| compound | space group | system | functional | result |
|---|---|---|---|---|
| MgHgZnS3 | P3m1 | -1.6% biaxial strain in the (0001) plane | DFT (PBEsol) | lattice constant a 3.907 Å; lattice constant c 9.945 Å; density 4.881 g/cm³; mean distance to the nearest neighbour 2.391 Å; shortest distance from Mg to its first shell of neighbours 2.418 Å; longest distance from Mg to its first shell of neighbours 2.430 Å |
| LiAc4HgGe2 | R-3m | +1% uniaxial strain along [0001] | r2SCAN meta-GGA | lattice constant a 5.572 Å; lattice constant c 27.82 Å; density 8.398 g/cm³; mean distance to the nearest neighbour 3.370 Å; shortest distance from Ac to its first shell of neighbours 3.336 Å; longest distance from Ac to its first shell of neighbours 3.965 Å |
| SnSiGe2 | P3m1 | +3% biaxial strain in the (0001) plane | DFT-LDA | lattice constant a 4.186 Å; lattice constant c 6.682 Å; density 4.782 g/cm³; mean distance to the nearest neighbour 2.505 Å; shortest distance from Si to its first shell of neighbours 2.516 Å; longest distance from Si to its first shell of neighbours 2.591 Å |
| Y2Sc5GaN8 | P4/mmm | - | DFT (PBEsol) | lattice constant a 4.588 Å; lattice constant c 8.996 Å; density 5.124 g/cm³; mean distance to the nearest neighbour 2.213 Å; shortest distance from Sc to its first shell of neighbours 2.187 Å; longest distance from Sc to its first shell of neighbours 2.296 Å |